{"formula": "ordered Rb1.5K1.5Bi", "sg": "P3m1", "xc": "r2SCAN+rVV10", "mean net atomic charge of Rb from Bader analysis [e]": 0.65, "mean net atomic charge of K from Bader analysis [e]": 0.70, "mean net atomic charge of Bi from Bader analysis [e]": -2.03}
{"formula": "Br8HgLi3Na3", "sg": "R-3m", "xc": "r2SCAN+rVV10", "mean net atomic charge of Na from Bader analysis [e]": 0.87, "mean net atomic charge of Li from Bader analysis [e]": 0.91, "mean net atomic charge of Hg from Bader analysis [e]": 0.75, "mean net atomic charge of Br from Bader analysis [e]": -0.76}
{"formula": "Ga6PtRu5", "sg": "Immm", "xc": "DFT-r2SCAN", "mean net atomic charge of Ru from Bader analysis [e]": -0.56, "mean net atomic charge of Pt from Bader analysis [e]": -0.95, "mean net atomic charge of Ga from Bader analysis [e]": 0.63}
{"formula": "IrO6PdTe", "sg": "P-31c", "xc": "DFT-r2SCAN", "mean net atomic charge of Pd from Bader analysis [e]": 1.23, "mean net atomic charge of Ir from Bader analysis [e]": 1.80, "mean net atomic charge of Te from Bader analysis [e]": 3.24, "mean net atomic charge of O from Bader analysis [e]": -1.04}